r2SCAN ΔSCF on HSE06 geometries run on amorphous ZrO2 film on amorphous SiO2, Zr atom (bonded to 6 O at 1.95 to 2.46 Å and 1 H at 1.98 Å; bonded to the added H; 1.4 Å into the amorphous ZrO2 from the interface) at interstitial H (charge -1; 3.1 Å into the amorphous ZrO2 from the interface) in a stack (remark: atoms' shifts narrowly missed their lab check; one small model of the interface) finished: defect-induced shift in the Zr 3d binding energy of the same atom = -0.58 eV
HSE06 ΔSCF on r2SCAN geometries run on monoclinic ZrO2, substitutional Ti impurity at the Zr site neighboring a vacant O site, charge +2, on the O site with 3 Zr at 2.05 to 2.16 Å, atom: Zr with 6 O at 2.04 to 2.23 Å, 2.3 Å from the defect (remark: such values missed their lab check, which had only other elements) finished: Zr 3d core-electron binding energy shift (ΔCEBE) relative to the pristine lattice = 0.49 eV
HSE06 ΔSCF run on orthorhombic Hf0.5Zr0.5O2(100) on amorphous SiO2, Zr atom (bonded to 1 H at 1.90 Å and 6 O at 2.16 to 2.30 Å; bonded to the added H; 1.3 Å into the orthorhombic Hf0.5Zr0.5O2 from the interface) at an O vacancy with added 2 H (charge -2; 0.1 Å into the amorphous SiO2 from the interface) in a stack (remark: atoms' shifts narrowly missed their lab check; one small model of the interface; the alloy is an ordered stand-in) finished: defect-induced shift in the Zr 3d binding energy of the same atom = -2.41 eV
HSE06 ΔSCF run on amorphous ZrO2 film on amorphous Al2O3, Zr atom (bonded to 1 H at 2.01 Å and 7 O at 2.08 to 2.48 Å; bonded to the added H; 4.9 Å into the amorphous ZrO2 from the interface) at interstitial H (charge -1; 5.2 Å into the amorphous ZrO2 from the interface) in a stack (remark: atoms' shifts narrowly missed their lab check; one small model of the interface; includes a wider rearrangement of the stack) finished: defect-induced shift in the Zr 3d binding energy of the same atom = -0.34 eV
HSE06 ΔSCF on r2SCAN geometries run on wurtzite AlN in P63mc, B on Al's site next to Zr on Al's site, charge +1, atom: Zr with 5 N at 2.03 to 2.86 Å, part of the defect (remark: such values missed their lab check, which had only other elements) finished: Zr 3d BE shift referenced to the zirconium-on-aluminum defect with charge +1 = -0.02 eV